At the r2SCAN level, a neutral N-on-C antisite (next to 4 Hf and 2 Zr) in HfZrCN (P4mm) (48-atom cell) shows an average outward relaxation of the first-neighbor shell around the defect of 0.016 Å and a max. displacement of host atoms of 0.035 Å.
At the TM level, Ag3 Cd2 Cu1 Ge2 Te8 (C2) (remark: doubtful: it includes the strain energy of another functional's geometry) shows a formation energy per atom of -0.05 eV per atom.